Computed values

| formula | space group | system | method | remark | result |
|---|---|---|---|---|---|
| adsorbed layer of Cl atoms on W(110) | - | 1.14 nm² cell | RPBE//rev-vdW-DF2 | - | integral formation energy per adsorbate at 0.9 nm⁻², referred to gaseous Cl2 -2.38 eV; integral formation energy per adsorbate at 3.5 nm⁻², referred to gaseous Cl2 -2.40 eV; integral formation energy per adsorbate at 5.3 nm⁻², referred to gaseous Cl2 -2.33 eV; integral formation energy per adsorbate at 7.0 nm⁻², referred to gaseous Cl2 -2.16 eV; integral formation energy per adsorbate at 8.8 nm⁻², referred to gaseous Cl2 -2.06 eV; integral formation energy per adsorbate at 10.5 nm⁻², referred to gaseous Cl2 -1.89 eV |
| reaction Ru(tmm)(CO)3(g) + SiH3CH3(g) → RuSi(s) + 5/3 CH3CCH(g) + 3 CO(g) + 8/3 H2(g) | - | tmm: trimethylenemethane | ωB97M-V with measured sublimation enthalpies and rev-vdW-DF2's formation energy of the solid | this method missed its lab check | 298 K reaction enthalpy 2.65 eV |
| adsorbed CH2CCCCH2 on Sc–Si-terminated ScSi(010) (lattice constants ordered c < a < b) | - | - | detailed balance with unit sticking on optB88-vdW//rev-vdW-DF2 | the same calculation in rev-vdW-DF2 missed its lab check on binding energies | common logarithm of the desorption rate coefficient k_des in s⁻¹ at 200 °C -18.2; common logarithm of the desorption rate coefficient k_des in s⁻¹ at 300 °C -11.9; common logarithm of the desorption rate coefficient k_des in s⁻¹ at 400 °C -7.5 |
| Si(100)-(2×1):H with one H per dimer atom | - | reaction Si-H* + Si3H8 → Si-SiH(SiH3)2* + H2, 1.18 nm² cell, gas at 10 Pa | transition-state theory on r²SCAN+rVV10 | this method missed its lab check on sticking probabilities; with estimated vibrations | log10(ν / s⁻¹) of the reaction out of the adsorbed state at 250 °C 13.0; log10 of the rate constant from the adsorbed state in s⁻¹ at 250 °C -9.6 |
| O* on Ir(111) | - | the most weakly bound atom of an adsorbed layer of 5.2 O atoms/nm² (3 per cell), with the others left on the surface, most stable site | rev-vdW-DF2 | - | z(O) − z(top atoms of clean surface) 1.37 angstrom; d_min(O–Ir) 2.07 angstrom; nearest-neighbor O–O distance between this atom and the rest of the layer 4.73 angstrom; Bader effective charge of O -0.70 e |
| monoclinic zirconia | P2_1/c | N_O-V_O, in its lowest form at each charge | HSE06 hybrid DFT | its two charges lie on unlike sites or axes; not checked against measurements | (0/−) defect level above the top of the valence band 4.40 eV; linear pressure coefficient of ε(0/-1) − E_VBM 7 meV/GPa; d[E_C − ε(0/-1)]/dP -10 meV/GPa |
| IrSi | Pnma | randomly placed Ir vacancies, 6.0 per 100 lattice sites, or 12% of the Ir sites, atoms at rest, averaged over directions | PBEsol + Kubo-Greenwood | not checked against measurements; over 15% unsure, as the sampled cells differ; the true value may be far higher, owing to localization; part may come from the host's own distortion | residual (zero-temperature) resistivity 283 μΩ cm; residual resistivity per unit defect concentration 47 μΩ cm per % of sites |
| single H_Si defect 4.4 Å beneath the Si-terminated t-WSi2(112) surface | - | H sits at the side of the vacancy, whose formation is included | rev-vdW-DF2 | this method missed its lab check on pure metals | substitution energy (H taken from gaseous ½ H2, Si returned to solid Si) 2.21 eV |
| As-substituted 2H-WSe2 (P63/mmc, 2.08% of Se replaced, N_As = 6.7×10²⁰ cm⁻³) | - | bulk layered crystal, periodic array of neutral dopants, at the undoped r2SCAN+rVV10 lattice, no spin-orbit coupling | TASK on r²SCAN+rVV10 geometries | not checked against measurements; the sampled k-points may miss some valleys | distance of E_F below the VB edge 0.277 eV; height of the conduction-band minimum (CBM) above the Fermi energy 1.609 eV |
| reaction Mo((CH3)3CN)2Cl2(g) + 1/2 O2(g) → Mo(s) + 2 CH3C(CH3)NH(g) + 1/2 C2H4(g) + CO(g) + 2 HCl(g) | - | - | ωB97M(2) with measured sublimation enthalpies | the same calculation in ωB97M-V missed its lab check | 298 K reaction enthalpy 1.24 eV |
| gas-phase dissociative ionization e⁻ + AcOEt → CH3C(O)OCH2 + CH3⁺ + 2 e⁻ | - | parent molecule: ethyl acetate | ωB97M-V//ωB97X-D3(BJ) | a structure keeps a stray imaginary mode | 0 K thermochemical threshold energy 13.53 eV |
| reaction Zr(N(CH3)2)4* + H* → Zr(N(CH3)2)3* + HN(CH3)2* on Si-terminated ZrSi2(021) (axes c < a < b) | - | - | rev-vdW-DF2 | this method puts whole depositions too far uphill | ΔE of reaction with adsorbates at infinite separation -0.09 eV |
| clean Cu(111) | - | surface Cu atom (bonded to 9 Cu, and to O of the adsorbate; 0.1 Å above the adsorbate-free surface's top heavy atom) beside intact adsorbed BuOH, coverage 1.14 per nm² | r²SCAN on r²SCAN+rVV10 geometries | - | Bader atomic charge q(Cu) in the electronic ground state 0.15 e; net Bader charge of the core-ionized copper atom, core-hole charge included 0.65 e |
| Al(N(CH3)2)Cl* decomposition to Al(N(CH3)2)* + Cl* on the aluminum-terminated (100) surface of RuAl | - | - | harmonic transition-state theory on optB88-vdW//rev-vdW-DF2 | the same calculation in rev-vdW-DF2 missed its lab check on barriers | log10 of the rate constant of the forward reaction in s⁻¹ at 200 °C 7.9; log10 of the rate constant of the forward reaction in s⁻¹ at 300 °C 8.7; log10 of the rate constant of the forward reaction in s⁻¹ at 400 °C 9.3; base-10 logarithm of the per-site reverse rate constant in s⁻¹ at 300 °C and unit coverages 9.9 |
| cubic strontium titanate | Pm-3m | Ni_i | DD-RSH-CAM | a lower state may be missing; less sure for a partly filled d or f shell; this method missed its lab check | (2+/+) defect level above the top of the valence band 3.15 eV; (2+/+) defect level below the bottom of the conduction band 1.12 eV; (+/0) defect level above the top of the valence band 3.91 eV; (+/0) defect level below the bottom of the conduction band 0.36 eV |
| gas-phase dissociative ionization e⁻ + HfI(NMe2) → HfI + NMe2⁺ + 2 e⁻ | - | - | CCSD(T)//ωB97X-D3(BJ) | not checked against measurements; a ground state's spin is unsure; the ion is taken intact, though it has a lower isomer | 0 K thermochemical threshold energy 13.19 eV |